Calculated properties

crystal & symmetry & method & energy spacing of the two uppermost valence bands [eV] \\
\hline
RbYBe2Br8 (rubidium yttrium beryllium bromide) & R-3 & r2SCAN+rVV10 & 0.17 \\
Ag2F8PbSi & P2/m & r²SCAN & 0.27 \\
AsCaClMg & R-3m & r2SCAN+rVV10 & 0.00 \\
Br7Nb3S & P3m1 & r2SCAN+rVV10 & 0.00 \\
AsCaCdH & R-3m & r²SCAN & 0.00 \\
Sc2Ni2BiSb (scandium nickel bismuth antimonide) & Pm & r²SCAN & 0.00 \\
At3Cl3Zr2 & Amm2 & r2SCAN+rVV10 & 1.91 \\
C4H14F6N8S2Si & P-1 & r2SCAN+rVV10 & 0.00 \\
Ca2Bi10O17 (calcium bismuth oxide) & Cm & r2SCAN+rVV10 & 0.00 \\
K3Pr2TbSe6 (potassium praseodymium terbium selenide) & C2/m & r2SCAN+rVV10 & 0.00 \\
C17H14O3 & Cmc21 & r2SCAN+rVV10 & 0.00 \\
scheelite-type barium tungstate & I41/a & r²SCAN & 0.00 \\